Calculated properties

r2SCAN meta-GGA run on Cu2 Pt1 Y5 (I4/mcm, tetragonal) finished: states at the Fermi level = 0.95 per eV per atom
HSE06 hybrid DFT run on AgAuAl2Te4 (I-4) finished: calculated band gap = 1.61 eV
r2SCAN meta-GGA run on Y3Pd4Ga2 (C2/m) finished: formation energy = -0.89 eV per atom
r2SCAN meta-GGA run on Al3 Au2 La2 (C2/m, monoclinic) finished: states at the Fermi level per eV per atom of its element (La 5d) = 0.85, states at the Fermi level per eV per atom of its element (La 4f) = 0.097, states at the Fermi level per eV per atom of its element (Au 5d) = 0.096, states at the Fermi level per eV per atom of its element (Al 3p) = 0.46
r2SCAN meta-GGA run on Al3 Cs2 Cu1 F12 (R-3m, rhombohedral) finished: electrons per atom (filled shells, Cs 5p) = 5.9, band centre from the valence band top (filled shells, Cs 5p) = -9.86 eV, electrons per atom (filled shells, Cu 3d) = 10, band centre from the valence band top (filled shells, Cu 3d) = -0.30 eV, electrons per atom (filled shells, Al 3p) = 0.5, band centre from the valence band top (filled shells, Al 3p) = -9.34 eV
r2SCAN meta-GGA run on Mg2 Pd1 Zr1 (F-43m, cubic) finished: permittivity at 633 nm (ε1) = 4.7, permittivity at 633 nm (ε2) = 29
r2SCAN meta-GGA run on In4 La1 Ru1 (Pmma, orthorhombic) finished: field gradient Vzz (La) = 7.21 ×10²¹ V/m², field gradient's asymmetry (La) = 0.91, quadrupole coupling size (La) = 35.9 MHz, highest NQR line (La) = 7.01 MHz
r2SCAN meta-GGA run on RbUO3Br (P21/m) finished: field gradient Vzz (Br) = -12.1 ×10²¹ V/m², field gradient's asymmetry (Br) = 0.13, quadrupole coupling size (Br) = 90.7 MHz, highest NQR line (Br) = 45.5 MHz
r2SCAN meta-GGA run on C2 Rh1 U2 (I4/mmm, tetragonal) finished: electrons per atom (filled shells, U 6d) = 2.6, electrons per atom (filled shells, U 5f) = 2.7, band centre from the Fermi level (filled shells, U 5f) = -1.17 eV, electrons per atom (filled shells, Rh 4d) = 8.1, band centre from the Fermi level (filled shells, Rh 4d) = -2.94 eV, electrons per atom (filled shells, C 2p) = 2.9
r2SCAN meta-GGA run on Cu1 Zn5 Zr6 (Immm, orthorhombic) finished: resistivity times mean free path along worst axis = 24.2 ×10⁻¹⁶ Ω m²
r2SCAN meta-GGA run on Cu3 Dy3 Sb4 (I-43d, cubic) finished: bulk modulus = 84 GPa
r2SCAN+U run on MgCr2Sb2(PO4)4 (P-1) finished: mean Bader charge (Mg) = 1.78 e, mean Bader charge (Cr) = 1.56 e, mean Bader charge (Sb) = 2.10 e, mean Bader charge (P) = 3.86 e, mean Bader charge (O) = -1.53 e